1. C10H8I2N2Pt (C2/c): r²SCAN+rVV10 (remark: doubtful) reciprocal of the direction-averaged inverse hole effective mass 2.844 m₀
2. cubic barium niobium iridium oxide (Ba2NbIrO6) (Fm-3m): r2SCAN (remark: doubtful) reciprocal of the direction-averaged inverse hole effective mass 1.764 m₀
3. HgSiCl6 (R-3): r²SCAN-L reciprocal of the direction-averaged inverse hole effective mass 1.516 m₀
4. hexagonal BMg2N3Zn (P6_3/mmc), under biaxial strain of -0.75% in the (0001) plane: r2SCAN reciprocal of the direction-averaged inverse hole effective mass 0.473 m₀, energy relative to the unstrained structure 1.264 meV per atom, average in-plane stress (tensile positive) -2.068 GPa
5. monoclinic lithium chromium sulfide (LiCrS2) (C2/m): LAK reciprocal of the direction-averaged inverse hole effective mass 0.738 m₀, largest on-site spin moment 2.876 μB [measured: LiCrS2 (P-3m1): ordered moment = 2.26 μB (for Cr, powder neutron diffraction)]
6. tetragonal Al4GeSb2Se (I-42m): PBEsol reciprocal of the direction-averaged inverse hole effective mass 0.195 m₀, VRH shear modulus G 29.50 GPa, E_VRH 75.26 GPa, elastic stiffness constant C11 82.41 GPa, elastic stiffness constant C12 43.19 GPa
7. SrLa2SnO6 (R-3), on the lattice of CaLa2SnO6: r2SCAN reciprocal of the direction-averaged inverse hole effective mass 1.101 m₀
8. orthorhombic BiF6NS2 (Cmmm): r²SCAN+D3(BJ) (remark: doubtful) reciprocal of the direction-averaged inverse hole effective mass 1.204 m₀
9. HgPbTe2 (P63mc): WC reciprocal of the direction-averaged inverse hole effective mass 0.430 m₀
10. tetragonal indium gallium aluminum antimonide (In2GaAl2Sb5) (I-4m2): PBEsol (remark: doubtful: the gap is so narrow that the bands may be inverted) reciprocal of the direction-averaged inverse hole effective mass 0.058 m₀
11. triclinic C6H5BrN2 (P-1), under 4 GPa: rVV10 (remark: doubtful) reciprocal of the direction-averaged inverse hole effective mass 5.478 m₀
12. monoclinic C9H9ClO3 (P2_1): MS0 reciprocal of the direction-averaged inverse hole effective mass 2.731 m₀